First-principles data

gaseous CH3CH(CH3)NCHCHNC(CH2)CH3 (N2 bath gas at 100 Pa, reactant at 10 Pa) was studied in unimolecular rate theory on PBE0-D3(BJ) (remark: the same calculation in ωB97M-V missed its lab check on main-group rates; faster routes may be missing), where its log10 of an upper bound on the total one-step unimolecular decomposition rate in s⁻¹ at 100 °C equals -19.3, its log10 of an upper bound on the total one-step unimolecular decomposition rate in s⁻¹ at 200 °C equals -11.2, its log10 of an upper bound on the total one-step unimolecular decomposition rate in s⁻¹ at 300 °C equals -5.9, its log10 of an upper bound on the total one-step unimolecular decomposition rate in s⁻¹ at 400 °C equals -2.2 and its conservative (lower-bound) decomposition temperature, total one-step unimolecular rate of 0.01 s⁻¹ equals 405 °C.
Within unimolecular rate theory on r2SCAN-D4//PBE0-D3(BJ), gaseous NbF3 (10 Pa in 100 Pa of N2) (remark: the same calculation in ωB97M-V missed its lab check on main-group rates; a ground state's spin is unsure) is found to have a log10 of an upper bound on the total one-step unimolecular decomposition rate in s⁻¹ at 100 °C of -63.0, a log10 of an upper bound on the total one-step unimolecular decomposition rate in s⁻¹ at 200 °C of -46.9, a log10 of an upper bound on the total one-step unimolecular decomposition rate in s⁻¹ at 300 °C of -36.5 and a log10 of an upper bound on the total one-step unimolecular decomposition rate in s⁻¹ at 400 °C of -29.2.
gaseous PhMe (N2 bath gas at 100 Pa, reactant at 10 Pa) was studied in unimolecular rate theory on r2SCAN-D4//PBE0-D3(BJ) (remark: the same calculation in ωB97M-V missed its lab check on main-group rates; faster routes may be missing), where its log10 of an upper bound on the total one-step unimolecular decomposition rate in s⁻¹ at 100 °C equals -33.3, its log10 of an upper bound on the total one-step unimolecular decomposition rate in s⁻¹ at 200 °C equals -22.8, its log10 of an upper bound on the total one-step unimolecular decomposition rate in s⁻¹ at 300 °C equals -15.9, its log10 of an upper bound on the total one-step unimolecular decomposition rate in s⁻¹ at 400 °C equals -11.1 and its conservative (lower-bound) decomposition temperature, total one-step unimolecular rate of 0.01 s⁻¹ equals 715 °C.
gaseous SiI2 (N2 bath gas at 100 Pa, reactant at 10 Pa) was studied in unimolecular rate theory on r2SCAN-D4//PBE0-D3(BJ) (remark: the same calculation in ωB97M-V missed its lab check on main-group rates), where its log10 of an upper bound on the total one-step unimolecular decomposition rate in s⁻¹ at 100 °C equals -27.5, its log10 of an upper bound on the total one-step unimolecular decomposition rate in s⁻¹ at 200 °C equals -19.8, its log10 of an upper bound on the total one-step unimolecular decomposition rate in s⁻¹ at 300 °C equals -14.7 and its log10 of an upper bound on the total one-step unimolecular decomposition rate in s⁻¹ at 400 °C equals -11.2.
gaseous TaCp(CO)4 (N2 bath gas at 100 Pa, reactant at 10 Pa) was studied in unimolecular rate theory on ωB97M(2)//PBE0-D3(BJ) (remark: the same calculation in ωB97M-V missed its lab check on main-group rates; the fastest channel needs a change of spin, so may be far slower; a ground state's spin is unsure), where its log10 of an upper bound on the total one-step unimolecular decomposition rate in s⁻¹ at 100 °C equals -10.9, its log10 of an upper bound on the total one-step unimolecular decomposition rate in s⁻¹ at 200 °C equals -4.6, its log10 of an upper bound on the total one-step unimolecular decomposition rate in s⁻¹ at 300 °C equals -0.6, its log10 of an upper bound on the total one-step unimolecular decomposition rate in s⁻¹ at 400 °C equals 2.2 and its conservative (lower-bound) decomposition temperature, total one-step unimolecular rate of 0.01 s⁻¹ equals 260 °C.
gaseous Co(iPr-dad)2 (10 Pa in 100 Pa of N2, iPr-dad: 1,4-diisopropyl-1,4-diazabutadiene) was studied in unimolecular rate theory on ωB97M(2)//PBE0-D3(BJ) (remark: the same calculation in ωB97M-V missed its lab check on main-group rates; faster routes may be missing), where its log10 of an upper bound on the total one-step unimolecular decomposition rate in s⁻¹ at 100 °C equals -11.5, its log10 of an upper bound on the total one-step unimolecular decomposition rate in s⁻¹ at 200 °C equals -4.8, its log10 of an upper bound on the total one-step unimolecular decomposition rate in s⁻¹ at 300 °C equals -0.5, its log10 of an upper bound on the total one-step unimolecular decomposition rate in s⁻¹ at 400 °C equals 2.5 and its conservative (lower-bound) decomposition temperature, total one-step unimolecular rate of 0.01 s⁻¹ equals 260 °C.
Within unimolecular rate theory on CCSD(T)//PBE0-D3(BJ), gaseous Al(iPr-amd)I2 (10 Pa in 100 Pa of N2, iPr-amd: N,N'-diisopropylacetamidinate) (remark: the same calculation in ωB97M-V missed its lab check on main-group rates) is found to have a log10 of an upper bound on the total one-step unimolecular decomposition rate in s⁻¹ at 100 °C of -22.7, a log10 of an upper bound on the total one-step unimolecular decomposition rate in s⁻¹ at 200 °C of -14.0, a log10 of an upper bound on the total one-step unimolecular decomposition rate in s⁻¹ at 300 °C of -7.9, a log10 of an upper bound on the total one-step unimolecular decomposition rate in s⁻¹ at 400 °C of -3.6 and a conservative (lower-bound) decomposition temperature, total one-step unimolecular rate of 0.01 s⁻¹ of 445 °C.
Within unimolecular rate theory on ωB97M-V//PBE0-D3(BJ), gaseous RhF3 (N2 bath gas at 100 Pa, reactant at 10 Pa) (remark: this method missed its lab check on main-group rates; unsure, as CCSD(T) disagrees) is found to have a log10 of an upper bound on the total one-step unimolecular decomposition rate in s⁻¹ at 100 °C of -19.6, a log10 of an upper bound on the total one-step unimolecular decomposition rate in s⁻¹ at 200 °C of -13.1, a log10 of an upper bound on the total one-step unimolecular decomposition rate in s⁻¹ at 300 °C of -8.8, a log10 of an upper bound on the total one-step unimolecular decomposition rate in s⁻¹ at 400 °C of -5.9 and a conservative (lower-bound) decomposition temperature, total one-step unimolecular rate of 0.01 s⁻¹ of 615 °C.
Within unimolecular rate theory on PBE0-D3(BJ), gaseous RhF5 (N2 bath gas at 100 Pa, reactant at 10 Pa) (remark: the same calculation in ωB97M-V missed its lab check on main-group rates) is found to have a log10 of an upper bound on the total one-step unimolecular decomposition rate in s⁻¹ at 100 °C of -4.5, a log10 of an upper bound on the total one-step unimolecular decomposition rate in s⁻¹ at 200 °C of -0.9, a log10 of an upper bound on the total one-step unimolecular decomposition rate in s⁻¹ at 300 °C of 1.3, a log10 of an upper bound on the total one-step unimolecular decomposition rate in s⁻¹ at 400 °C of 2.7 and a conservative (lower-bound) decomposition temperature, total one-step unimolecular rate of 0.01 s⁻¹ of 165 °C.
gaseous WBr5 (N2 bath gas at 100 Pa, reactant at 10 Pa) was studied in unimolecular rate theory on CCSD(T)//PBE0-D3(BJ) (remark: the same calculation in ωB97M-V missed its lab check on main-group rates; spin-orbit coupling is treated only roughly), where its log10 of an upper bound on the total one-step unimolecular decomposition rate in s⁻¹ at 100 °C equals -10.4, its log10 of an upper bound on the total one-step unimolecular decomposition rate in s⁻¹ at 200 °C equals -4.8, its log10 of an upper bound on the total one-step unimolecular decomposition rate in s⁻¹ at 300 °C equals -1.4, its log10 of an upper bound on the total one-step unimolecular decomposition rate in s⁻¹ at 400 °C equals 0.7 and its conservative (lower-bound) decomposition temperature, total one-step unimolecular rate of 0.01 s⁻¹ equals 280 °C.
Within unimolecular rate theory on r2SCAN-D4//PBE0-D3(BJ), gaseous Ni(CO)4 (N2 bath gas at 100 Pa, reactant at 10 Pa) (remark: the same calculation in ωB97M-V missed its lab check on main-group rates) is found to have a log10 of an upper bound on the total one-step unimolecular decomposition rate in s⁻¹ at 100 °C of -1.5, a log10 of an upper bound on the total one-step unimolecular decomposition rate in s⁻¹ at 200 °C of 1.7, a log10 of an upper bound on the total one-step unimolecular decomposition rate in s⁻¹ at 300 °C of 3.6, a log10 of an upper bound on the total one-step unimolecular decomposition rate in s⁻¹ at 400 °C of 4.7 and a conservative (lower-bound) decomposition temperature, total one-step unimolecular rate of 0.01 s⁻¹ of 90 °C.
gaseous CH2CNH (N2 bath gas at 100 Pa, reactant at 10 Pa) was studied in unimolecular rate theory on ωB97M-V//PBE0-D3(BJ) (remark: this method missed its lab check on main-group rates; faster routes may be missing), where its log10 of an upper bound on the total one-step unimolecular decomposition rate in s⁻¹ at 100 °C equals -27.0, its log10 of an upper bound on the total one-step unimolecular decomposition rate in s⁻¹ at 200 °C equals -18.4, its log10 of an upper bound on the total one-step unimolecular decomposition rate in s⁻¹ at 300 °C equals -12.8, its log10 of an upper bound on the total one-step unimolecular decomposition rate in s⁻¹ at 400 °C equals -9.0 and its conservative (lower-bound) decomposition temperature, total one-step unimolecular rate of 0.01 s⁻¹ equals 730 °C.